First-principles data

reaction N2H4* → 2 NH2* on Mo(321) precovered with 1.2 PhEt per nm², 1.67 nm² cell, PhEt: ethylbenzene by optB88-vdW//rev-vdW-DF2 (remark: the same calculation in rev-vdW-DF2 missed its lab check on clean surfaces' barriers; any barrier to entering the layer is left out) => energy of the activated complex relative to the reactant in the gas phase -1.63 eV
HCOOH* dissociation to HCOO* and H* on Rh(211) with 1.7 preadsorbed methylcyclopentadienyl groups per nm², 1.78 nm² cell by RPBE//rev-vdW-DF2 (remark: the layer has a lower arrangement that the search missed; any barrier to entering the layer is left out) => energy of the activated complex relative to the reactant in the gas phase -0.04 eV